Calculated properties

Calculations on TiNbMoGa (space group P4mm) with DFT-PBEsol yield a near-Fermi-level density of states (DOS, window half-width ≈ 0.2 eV) of 0.432 states/eV per atom, a mean Fermi speed of 3.318 10⁵ m/s, a Hill shear modulus of 79.32 GPa, a Young's modulus (Voigt–Reuss–Hill average) of 206.7 GPa, an elastic constant C11 of 285.7 GPa and an elastic constant C12 of 127.1 GPa.
With DFT-PBEsol, we obtain for NiAs-type TiS (-2.4% axial strain in the [1-100] direction) a near-Fermi-level density of states (DOS, window half-width ≈ 0.2 eV) of 0.495 states/eV per atom, a mean Fermi speed of 2.799 10⁵ m/s, an energy difference ΔE with respect to the unstrained lattice of 4.206 meV per atom and an applied uniaxial stress (σ > 0 for tension) of -4.459 GPa.
With HSE06+D3(BJ), we obtain for trigonal ZrPt2S2Se4 (space group P3m1) (under +4.5% shear between [11-20] and [1-100]) a near-Fermi-level density of states (DOS, window half-width ≈ 0.2 eV) of 0.099 states/eV per atom, an energy difference ΔE with respect to the unstrained lattice of 8.255 meV per atom and a shear component of the stress tensor of 2.971 GPa.
With rVV10, we obtain for monoclinic SiSbTe3 (space group P21/m) (remark: doubtful) a near-Fermi-level density of states (DOS, window half-width ≈ 0.2 eV) of 0.498 states/eV per atom.
With DFT (LDA), we obtain for NbNi5 (space group P-62m) a near-Fermi-level density of states (DOS, window half-width ≈ 0.2 eV) of 0.841 states/eV per atom.
Calculations on tetragonal Al4RhNi (space group I4/mmm) (using the Mg4RhNi cell parameters) with HSE12s yield a near-Fermi-level density of states (DOS, window half-width ≈ 0.2 eV) of 0.373 states/eV per atom.
With SCAN+rVV10, we obtain for orthorhombic ordered Mo0.5W0.5Ge2 (space group Cmmm) (at a pressure of 9 GPa) a near-Fermi-level density of states (DOS, window half-width ≈ 0.2 eV) of 0.143 states/eV per atom.
With DFT-HSE06, we obtain for Au2Al (space group C2/m) (remark: doubtful: it relaxed to a cell whose proportions differ from the given one's by over 8%) a near-Fermi-level density of states (DOS, window half-width ≈ 0.2 eV) of 0.207 states/eV per atom.
With LDA (VWN), we obtain for RuNiIr (space group I4mm) (on the lattice of RuNiCu) a near-Fermi-level density of states (DOS, window half-width ≈ 0.2 eV) of 1.258 states/eV per atom and a mean Fermi speed of 3.909 10⁵ m/s.
Calculations on cubic TiRh2In (space group Fm-3m) with SG4 yield a near-Fermi-level density of states (DOS, window half-width ≈ 0.2 eV) of 0.924 states/eV per atom and a mean Fermi speed of 2.479 10⁵ m/s.
Calculations on monoclinic In2GeBi2 (space group C2/m) with mBEEF (remark: doubtful) yield a near-Fermi-level density of states (DOS, window half-width ≈ 0.2 eV) of 0.351 states/eV per atom.
Calculations on tetragonal AlAsSiO (space group P4/nmm) with AM05 yield a near-Fermi-level density of states (DOS, window half-width ≈ 0.2 eV) of 0.252 states/eV per atom.
Calculations on BaZnSi3 (space group I4mm) (on the lattice of BaZnAl3) with MS-PBEl yield a near-Fermi-level density of states (DOS, window half-width ≈ 0.2 eV) of 0.418 states/eV per atom.
With DFT-HSE06, we obtain for Pb2ZnSnTe4 (space group P4mm) a near-Fermi-level density of states (DOS, window half-width ≈ 0.2 eV) of 0.056 states/eV per atom.
Calculations on rhombohedral In4S3 (space group R-3m) with DFT-r2SCAN (remark: doubtful) yield a near-Fermi-level density of states (DOS, window half-width ≈ 0.2 eV) of 0.358 states/eV per atom.
Calculations on HfZr3Cu2 (space group P4mm) with HISS yield a near-Fermi-level density of states (DOS, window half-width ≈ 0.2 eV) of 0.418 states/eV per atom.